Calculated properties

(Al₂O₃)₀.₃₃₆(Na₂O)₀.₂₂₇(SiO₂)₀.₄₃₈ glass
functional: r2SCAN+rVV10
remark: a learned potential made the glass
average BEC of Al: 2.55 e
average BEC of Na: 1.09 e
average BEC of O: -1.66 e
average BEC of Si: 2.98 e

(Ta₂O₅)₀.₃₈₅(TiO₂)₀.₄₆₂(Nb₂O₅)₀.₁₅₄ glass
functional: r2SCAN+rVV10
remark: a learned potential made the glass
average BEC of Nb: 6.52 e
average BEC of O: -2.55 e
average BEC of Ta: 6.35 e
average BEC of Ti: 5.08 e

(SiO₂)₀.₇₇(CaO)₀.₂₃ glass
functional: r2SCAN+rVV10
remark: a learned potential made the glass
average BEC of Ca: 2.32 e
average BEC of O: -1.68 e
average BEC of Si: 3.17 e

(Ta₂O₅)₀.₂₆₆(TiO₂)₀.₃₄₂(ZrO₂)₀.₂₆₆(HfO₂)₀.₁₂₇ glass
functional: r2SCAN+rVV10
remark: a learned potential made the glass
average BEC of Hf: 5.32 e
average BEC of O: -2.54 e
average BEC of Ta: 6.04 e
average BEC of Ti: 4.99 e
average BEC of Zr: 5.46 e

(ZrO₂)₀.₆(WO₃)₀.₄ glass
functional: r2SCAN+rVV10
remark: a learned potential made the glass
average BEC of O: -2.27 e
average BEC of W: 5.50 e
average BEC of Zr: 5.44 e

amorphous Sn65Ga29In6 oxide
functional: r2SCAN+rVV10
remark: a learned potential made the glass
average BEC of Ga: 3.11 e
average BEC of In: 3.43 e
average BEC of O: -2.07 e
average BEC of Sn: 4.12 e

amorphous C50H50 at 1.738 g/cm³
functional: r2SCAN+rVV10
remark: a learned potential made the glass
average BEC of C: -0.02 e
average BEC of H: 0.02 e

(SnO₂)₀.₅(ZnO)₀.₂₃₃(Ga₂O₃)₀.₁₁₁(ZrO₂)₀.₁₅₆ glass
functional: r2SCAN+rVV10
remark: a learned potential made the glass
average BEC of Ga: 3.07 e
average BEC of O: -2.15 e
average BEC of Sn: 4.11 e
average BEC of Zn: 2.24 e
average BEC of Zr: 5.02 e